DFT results

We ran PET-OMAD-S (machine-learned potential) on ZrTaCSi (#160) and found that its volume per atom is 14.7 Å3/atom.
When Ta2O5 (tantalum oxide) (#65) is calculated with DFT (PBE) (remark: doubtful: it includes the strain energy of another functional's geometry), the ΔE relative to Pmm2 is -43.40 meV/atom.
We ran DFT (PBEsol) on Ni3As (nickel arsenide) (#194) and found that its volume per atom is 11.1 Å3/atom.
When intermetallic AuZn (#166) is calculated with PBE+D4, the density of states within about 0.2 eV of the Fermi energy is 0.303 states/eV per atom and the Fermi-surface average of v_F is 10.86 10⁵ m/s.
We ran SevenNet-l3i5 (machine-learned potential) on SnSi5C6 (#156) (-3% strain applied along the [11-20] axis) and found that its volume per atom is 11.3 Å3/atom.
We ran r2SCAN meta-GGA on tiemannite (HgSe) (ε_biax = +0.75% in the (001) plane) and found that its lowest optical phonon frequency at Γ (imaginary shown as negative) is 112.2 1/cm.
When La2AlTaO7 (lanthanum aluminum tantalum oxide) (#65) is calculated with MACE-MPA-0 (machine-learned potential) (remark: without LO-TO splitting), the top zone-centre optical mode is 785 1/cm.
We ran DFT (PBE) on antifluorite Mg2Sn (#225) and found that its lowest optical phonon frequency at Γ (imaginary shown as negative) is 184.6 1/cm.
We ran HSE06 hybrid DFT on Ge2Sc2Se5 (P-3m1) (on the lattice of Ge2Ga2Se5) and found that its calculated lowest direct band-gap energy E_dir is 1.117 eV.
We ran LDA (VWN) on Ge2VSbSe5 (#156) and found that its calculated band-gap energy is 0.00 eV.
We ran SevenNet-0+D3(BJ) (machine-learned potential) on BiSbS2I2 (#31) (+1.5% strain applied along the [100] axis) and found that its ΔE vs. the undeformed cell is 0.788 meV/atom and its uniaxial stress (tension positive) is 0.575 GPa.
When H2NiO2 (P-3m1) (started as C2/m) is calculated with r2SCAN+rVV10, the enthalpy of formation is -1.15 eV atom⁻¹. Measurements on it find a formation enthalpy of -529.7 kJ/mol (298 K).